## amorphous Ta2O5 with 4.7 OH per nm², MoO2Cl2 adsorbed on a full inhibitor layer of butanethiol (bound by BuSH + OH* → C4H9S* + H2O; 3.1 per nm²), less one molecule per cell,, 1.27 nm² cell
transition-state theory on optB88-vdW//r2SCAN+rVV10 results
remark: not checked against measurements; one patch of a glass that a learned potential made; the slab has a lower form; with estimated vibrations
Arrhenius activation energy of molecular desorption (400 °C): 0.99 eV
log10 of the rate constant of molecular desorption in s⁻¹ (250 °C): 8.0
log10 of the rate constant of molecular desorption in s⁻¹ (400 °C): 10.1
log10 of the rate constant of molecular desorption in s⁻¹ (550 °C): 11.5

## an isolated pair of neutral Mg and Ir atoms, lowest electronic state found
scalar-relativistic r2SCAN results
highest occupied orbital energy (1.2 Å apart): -3.55 eV
highest occupied orbital energy (1.3 Å apart): -3.97 eV
highest occupied orbital energy (1.4 Å apart): -4.32 eV
highest occupied orbital energy (1.5 Å apart): -4.01 eV
highest occupied orbital energy (1.6 Å apart): -4.42 eV
highest occupied orbital energy (1.8 Å apart): -4.09 eV

## reaction Ir(cod)(Cp)* + O* → Ir(cyclo[CCHCHCHCH])(cod)* + OH* on Ir(111), cod: 1,5-cyclooctadiene
r2SCAN+rVV10//rev-vdW-DF2 results
remark: the same calculation in rev-vdW-DF2 missed its lab check; a lower path, on which other bonds change too, may exist; only an estimate, as no saddle converged
activation barrier from the separately adsorbed reactants: 0.79 eV

## a-Si3N4 with 4.3 F/nm² and 4.3 NH/nm², tetrakis(dimethylamido)hafnium adsorbed, A = 1.16 nm², P = 10 Pa
transition-state theory on HSE06-D3(BJ)//r2SCAN+rVV10 results
remark: not checked against measurements; one patch of a glass that a learned potential made; the slab has a lower form
log10 of the equilibrium fractional coverage by the intact molecule, ignoring reactions (250 °C): -4.8

## monoclinic (P21/c) HfO2 with Al on 3.12% of the cation sites, Sc on 3.12% of the cation sites and compensating vacancies on 1.56% of the O sites, stress-free, one quasi-random Hf30AlScO63 cell
r2SCAN+rVV10 results
effective coordination number of Al: 4.9
mean bond length of Al: 1.908 Å
effective coordination number of Hf: 6.7
mean bond length of Hf: 2.122 Å
effective coordination number of Sc: 6.5
mean bond length of Sc: 2.148 Å

## gas-phase reaction Ge(OH)4 → Ge(OH)3 + OH
CCSD(T)//PBE0-D3(BJ) results
remark: not checked against measurements
bond dissociation enthalpy at 298 K: 450.0 kJ/mol

## alpha-As2Te3 [C2/m], H interstitial
DFT-HSE06 results
remark: a lower state may be missing; spin-orbit coupling matters here, and is left out; this method missed its lab check
transition level above valence band (+1/-1): 0.49 eV
transition level below conduction band (+1/-1): 0.27 eV

## monoclinic HfO2, Hf-site Rh, total magnetic moment 1 μB for q = 0 and 0 μB for q = -1
HISS results
remark: the host also self-traps holes; such barriers missed their lab check, and real ones can be far lower
Marcus capture barrier (hole capture at charge -1): 0.45 eV